Calculated properties

Crystal & Symmetry & Functional & Result \\
\hline
CeRhGa & Pnma & DFT-r2SCAN & minimum rhodium–gallium bond distance d_min 2.54 Å; minimum cerium–rhodium bond distance d_min 2.91 Å \\
Sc2Ni3Ga & P63/mmc & DFT-r2SCAN & smallest nickel–nickel separation d_min 2.44 Å; minimum nickel–gallium bond distance d_min 2.45 Å; minimum scandium–nickel bond distance d_min 2.81 Å \\
HfPd4Zn2Sn & P4/mmm & DFT-r2SCAN & minimum palladium–tin bond distance d_min 2.74 Å; minimum palladium–zinc bond distance d_min 2.74 Å; minimum hafnium–palladium bond distance d_min 2.76 Å \\
CaY3Se4 & Cmmm & DFT-r2SCAN & minimum yttrium–selenium bond distance d_min 2.89 Å; minimum calcium–selenium bond distance d_min 2.90 Å \\
La2Ir9B6 & P6/mmm & DFT-r2SCAN & minimum iridium–boron bond distance d_min 2.16 Å; minimum lanthanum–iridium bond distance d_min 3.06 Å \\
CaIrIn & P-62m & DFT-r2SCAN & minimum iridium–indium bond distance d_min 2.76 Å; minimum calcium–iridium bond distance d_min 3.00 Å \\
Y3BiS6 & P21/m & DFT-r2SCAN & minimum yttrium–sulfur bond distance d_min 2.67 Å; minimum bismuth–sulfur bond distance d_min 2.77 Å \\
MnFe2Al3 & Pmmm & DFT-r2SCAN & minimum iron–aluminum bond distance d_min 2.61 Å; minimum manganese–aluminum bond distance d_min 2.64 Å \\
MnP2O7 & P21/c & r²SCAN+U & minimum phosphorus–oxygen bond distance d_min 1.51 Å; minimum manganese–oxygen bond distance d_min 1.87 Å \\
KSc(SO4)2 & C2/m & DFT-r2SCAN & minimum sulfur–oxygen bond distance d_min 1.45 Å; minimum scandium–oxygen bond distance d_min 2.05 Å; minimum potassium–oxygen bond distance d_min 2.87 Å \\
Sc2Ir5ZnB2 & P4/mbm & DFT-r2SCAN & minimum iridium–boron bond distance d_min 2.17 Å; minimum iridium–zinc bond distance d_min 2.61 Å; minimum scandium–boron bond distance d_min 2.61 Å \\
CsNaPtAs2 & Cmcm & r²SCAN+rVV10 & smallest arsenic–arsenic separation d_min 2.41 Å; minimum platinum–arsenic bond distance d_min 2.51 Å; minimum sodium–platinum bond distance d_min 2.97 Å; minimum cesium–arsenic bond distance d_min 3.60 Å \\
Mg3Ag2Ga4 & C2/m & DFT-r2SCAN & smallest gallium–gallium separation d_min 2.53 Å; minimum silver–gallium bond distance d_min 2.57 Å; minimum magnesium–gallium bond distance d_min 2.84 Å \\
LaAu4ZnAl2 & R-3m & DFT-r2SCAN & minimum gold–aluminum bond distance d_min 2.65 Å; minimum gold–zinc bond distance d_min 2.70 Å; minimum lanthanum–gold bond distance d_min 3.16 Å \\
Au5Bi2Sb2 & C2/m & r²SCAN+rVV10 & minimum gold–antimony bond distance d_min 2.68 Å; minimum gold–bismuth bond distance d_min 2.83 Å \\
MnNi14Ga & Amm2 & DFT-r2SCAN & minimum nickel–gallium bond distance d_min 2.46 Å; smallest nickel–nickel separation d_min 2.46 Å; minimum manganese–nickel bond distance d_min 2.48 Å \\
MnNiPtIn & F-43m & DFT-r2SCAN & minimum manganese–nickel bond distance d_min 2.70 Å; minimum manganese–platinum bond distance d_min 2.70 Å; minimum nickel–indium bond distance d_min 2.70 Å \\
Zr3Fe8Cu & R3m & DFT-r2SCAN & smallest iron–iron separation d_min 2.45 Å; minimum zirconium–iron bond distance d_min 2.80 Å; minimum iron–copper bond distance d_min 2.84 Å \\
C6H5AgN2O2S & P21/c & r²SCAN+rVV10 & minimum carbon–hydrogen bond distance d_min 1.08 Å; minimum carbon–oxygen bond distance d_min 1.24 Å; minimum carbon–nitrogen bond distance d_min 1.33 Å; minimum carbon–sulfur bond distance d_min 1.76 Å; minimum silver–nitrogen bond distance d_min 2.24 Å \\
SrPd3Ga5 & Cmcm & DFT-r2SCAN & minimum palladium–gallium bond distance d_min 2.47 Å; smallest gallium–gallium separation d_min 2.50 Å; minimum strontium–palladium bond distance d_min 3.37 Å \\
C3H6Cl9N7OP6 & P-1 & r²SCAN+rVV10 & minimum carbon–hydrogen bond distance d_min 1.09 Å; minimum carbon–oxygen bond distance d_min 1.46 Å; minimum carbon–nitrogen bond distance d_min 1.50 Å; minimum phosphorus–nitrogen bond distance d_min 1.57 Å; minimum phosphorus–oxygen bond distance d_min 1.57 Å; minimum phosphorus–chlorine bond distance d_min 1.98 Å \\
PTe2O7 & Pca21 & DFT-r2SCAN & minimum phosphorus–oxygen bond distance d_min 1.53 Å; minimum tellurium–oxygen bond distance d_min 1.89 Å \\
K2SO3 & P-3m1 & DFT-r2SCAN & minimum sulfur–oxygen bond distance d_min 1.53 Å; minimum potassium–oxygen bond distance d_min 2.59 Å \\
Sm2CF2 & P-3m1 & DFT-r2SCAN & minimum samarium–fluorine bond distance d_min 2.45 Å; minimum samarium–carbon bond distance d_min 2.59 Å \\